Calculated properties

Task: estimate the DFT-r2SCAN result for triclinic CsPrC2O6 (P-1).
Answer: bulk modulus B 46 GPa

Task: estimate the r2SCAN+rVV10 result for monoclinic PbAgK2Br6 (P21/c).
Answer: number of electrons in occupied 6p states per Pb atom 1.5, number of electrons in occupied 4p states per Br atom 5.5 and EF-referenced center of mass of the occupied Br 4p partial DOS -2.03 eV

Q: What does DFT-r2SCAN give for monoclinic PdCa5O6 (C2/m)?
A: The E_hull is 86 meV atom⁻¹, the cohesive energy Ec is 5.35 eV/atom and the mass density is 4.19 g/cm³.

Q: What does DFT-r2SCAN give for La3Zn2Ga (P4/mmm)?
A: The number of electrons in occupied 4s states per Ga atom is 1.2, the EF-referenced center of mass of the occupied Ga 4s partial DOS is -5.89 eV, the number of electrons in occupied 4p states per Ga atom is 1.9 and the EF-referenced center of mass of the occupied Ga 4p partial DOS is -1.42 eV.

Q: What does r2SCAN+rVV10 give for C13H13F3N2O4S (P-1)?
A: The hole effective mass perpendicular to the bc plane is 7.4 m_0 and the effective mass of holes at 3° to the b-axis is 8.5 m_0.

Task: estimate the DFT-r2SCAN result for cubic BiAu4Ag (F-43m).
Answer: Ag 4d partial density of states at the Fermi level per eV per Ag atom 0.033, Au 5d partial density of states at the Fermi level per eV per Au atom 0.074, Bi 6s partial density of states at the Fermi level per eV per Bi atom 0.020 and Bi 6p partial density of states at the Fermi level per eV per Bi atom 0.63

Task: estimate the DFT-r2SCAN result for tetragonal GaZnIr2 (P4/mmm) (remark: metallic, and in good metals electrons carry most of the heat).
Answer: carrier thermal conductivity at room temperature according to the Wiedemann–Franz law 240 W/m·K, Pugh's ductility index (B/G) 2.25, P-wave velocity VP 4.94 km/s, shear sound velocity 2.61 km/s, Debye sound velocity vD 2.92 km/s, Debye temperature TD 363 K and minimum lattice contribution to the thermal conductivity 0.99 W/m·K

Q: What does r2SCAN+rVV10 give for monoclinic PaCeBa2P4 (P2/m)?
A: The mean Bader basin volume V_Bader of Ba is 27.9 Å3, the mean Bader basin volume V_Bader of Ce is 21.2 Å3, the mean Bader basin volume V_Bader of Pa is 21.2 Å3 and the mean Bader basin volume V_Bader of P is 32.6 Å3.

Q: What does DFT-r2SCAN give for Ni2FeAl (Fm-3m)?
A: The local magnetic moment on Ni is 0.41 μB, the local magnetic moment on Fe is 3.09 μB and the local magnetic moment on Al is -0.03 μB.

Q: What does DFT-r2SCAN give for tetragonal BiAu2Mg2 (P4/mbm)?
A: The mean Bader effective charge QB of Mg is 1.61 e, the mean Bader effective charge QB of Au is -1.52 e and the mean Bader effective charge QB of Bi is -0.18 e.

Q: What does r2SCAN+rVV10 give for triclinic C2H5CdN3O5S (P-1)?
A: The mean Bader basin volume V_Bader of Cd is 14.7 Å3, the mean Bader basin volume V_Bader of C is 8.8 Å3, the mean Bader basin volume V_Bader of O is 16.7 Å3, the mean Bader basin volume V_Bader of N is 13.2 Å3, the mean Bader basin volume V_Bader of H is 3.3 Å3 and the mean Bader basin volume V_Bader of S is 3.5 Å3.

Task: estimate the DFT-r2SCAN result for tetragonal Pt3RuLa2Ge4 (P-4m2).
Answer: ΔEf -1.0 eV/atom

Q: What does r2SCAN+U give for monoclinic PuSrBa2O6 (P21/c)?
A: The mean Bader effective charge QB of Ba is 1.58 e, the mean Bader effective charge QB of Sr is 1.60 e, the mean Bader effective charge QB of Pu is 2.63 e and the mean Bader effective charge QB of O is -1.23 e.

Q: What does DFT-r2SCAN give for cubic InAgZr6 (Pm-3) (remark: metallic, and in good metals electrons carry most of the heat)?
A: The carrier thermal conductivity at room temperature according to the Wiedemann–Franz law is 14 W/m·K, the Pugh's ductility index (B/G) is 1.93, the P-wave velocity VP is 4.89 km/s, the shear sound velocity is 2.71 km/s, the Debye sound velocity vD is 3.01 km/s, the Debye temperature TD is 321 K and the minimum lattice contribution to the thermal conductivity is 0.73 W/m·K.

Task: estimate the DFT-r2SCAN result for Zr4GaAlC2 (P-6m2).
Answer: Zr 4d partial density of states at the Fermi level per eV per Zr atom 0.46, Ga 4s partial density of states at the Fermi level per eV per Ga atom 0.025, Ga 4p partial density of states at the Fermi level per eV per Ga atom 0.16, Al 3p partial density of states at the Fermi level per eV per Al atom 0.15 and C 2p partial density of states at the Fermi level per eV per C atom 0.036

Q: What does DFT-r2SCAN give for lisitsynite (KSi2BO6)?
A: The mean Bader effective charge QB of K is 0.89 e, the mean Bader effective charge QB of Si is 3.34 e, the mean Bader effective charge QB of B is 2.46 e and the mean Bader effective charge QB of O is -1.67 e.